Computed values

## Ti diffusion along the Σ11 (113)[1-10] symmetric tilt grain boundary in fcc Rh
DFT (r2SCAN) results
remark: this method missed its lab check
diffusion barrier of the Ti_RhV_Rh pair along [1-10]: 0.88 eV
diffusion barrier of the Ti_RhV_Rh pair along [33-2]: 1.81 eV